Simulation summary

PET-MAD-S 1.6 (machine-learned potential) run on Cd1 S3 Te1 Zn3 in #156, +1.5% uniaxial strain along [1-100], other dimensions held (remark: without LO-TO splitting) finished: highest phonon wavenumber at q = 0 (without LO–TO splitting) = 327 cm-1
PET-MAD-S 1.6 (machine-learned potential) run on Hf3 Pt2 in #164 finished: Hill-averaged shear modulus GH = 19.48 GPa, VRH-averaged elastic modulus E = 55.84 GPa, c11 = 197.8 GPa, c12 = 142.3 GPa, c13 = 122.4 GPa, c33 = 136.9 GPa
DFT (r2SCAN) run on Sc2GeS in I-42d finished: lowest optical-branch frequency at the BZ center (negative for an imaginary mode) = 53.26 cm-1
DFT (r2SCAN) run on In3PAs2 in Imm2 finished: B0 = 61 GPa
DFT (PBEsol) run on Au2InAl3 in P-4m2 finished: mean density of states in a window of roughly ±0.2 eV centred on EF = 0.288 states/eV per atom, Hill-averaged shear modulus GH = 29.65 GPa, VRH-averaged elastic modulus E = 81.29 GPa, c11 = 139.0 GPa, c12 = 83.68 GPa, c13 = 91.74 GPa
DFT (r2SCAN) run on Pt4Ni in C2/m finished: atomic volume = 14.6 Å^3/atom
DFT (PBEsol) run on Al1 As3 Bi3 In5 in #156, -3% uniaxial strain along [11-20], other dimensions held finished: strain energy Es = 6.610 meV per atom, stress along the uniaxial loading direction (positive for tension) = -2.106 GPa
HISS run on Ga1 In6 Lu1 N8 in #156 finished: calculated minimum direct band gap = 1.765 eV
SevenNet-l3i5 (machine-learned potential) run on YAgSi in P-6m2 finished: atomic volume = 20.7 Å^3/atom
PET-OMat-S (machine-learned potential) run on Al3 Ba2 Ga1 Se8 in #6 finished: atomic volume = 30.2 Å^3/atom
DFT (PBEsol) run on In3Al3As2N3Sb in Cm finished: mean density of states in a window of roughly ±0.4 eV centred on EF = 0.120 states/eV per atom
HISS run on Ag1 Pt1 Sc1 in #107 finished: atomic volume = 17.8 Å^3/atom
DFT (PBEsol) run on Cl6 K2 Rb1 Sc1 in #148 finished: atomic volume = 31.4 Å^3/atom
optB88-vdW run on Li3Tl2Br5 in C2/m, +1% biaxial strain in the (001) plane finished: atomic volume = 27.9 Å^3/atom
DFT (r2SCAN) run on Fr2AsOClF4 in I4mm finished: ΔEf = -2.27 eV per atom
PET-MAD-S 1.6 (machine-learned potential) run on B1 Rh6 Zr2 in #225 finished: B0 = 211 GPa
vdW-DF2 run on Al3 Cu1 Ni1 Pd1 Zr3 in #174 finished: atomic volume = 17.8 Å^3/atom
PET-OMat-S (machine-learned potential) run on CaWO4 in I41/a finished: lowest optical-branch frequency at the BZ center (negative for an imaginary mode) = 69.39 cm-1
hybrid DFT (HSE06) run on Ga2 In1 P2 Sb1 in #8 finished: atomic volume = 24.9 Å^3/atom
DFT (r2SCAN) run on Ga1 Sr1 Zn1 in #194 (remark: without LO-TO splitting) finished: highest phonon wavenumber at q = 0 (without LO–TO splitting) = 178 cm-1
DFT (PBEsol) run on HfPd2Ag in I4/mmm finished: atomic volume = 16.1 Å^3/atom
DFT (PBEsol) run on Mg1 S3 Se2 Zn4 in #160, +3.6% uniaxial strain along [1-100] finished: atomic volume = 21.4 Å^3/atom
optB86b-vdW run on lutetium(III) selenide in #164 finished: calculated minimum direct band gap = 2.514 eV
hybrid DFT (HSE06) run on KAg2 in Imma, on the lattice of KIn2 finished: mean density of states in a window of roughly ±0.2 eV centred on EF = 0.331 states/eV per atom